DFT results

In6P2As3Sb (space group #115), neutral In vacancy (VIn) (site 2 of 3), 24 atoms per supercell, pure elements as reference
functional: PBEsol
E_f: 2.07 eV

Ca4PdN2 (calcium palladium nitride) (space group #63), La substituting for Ca (LaCa) (4-fold site), 1/16 substitution
functional: SevenNet-l3i5 (machine-learned potential)
substitution energy E_sub: -1.31 eV